Computed values

| compound | space group | system | method | theoretical min. direct gap [eV] |
|---|---|---|---|---|
| Mg3Sb2 | P-3m1 | on the r2SCAN+rVV10 structure | HSE | 1.82 |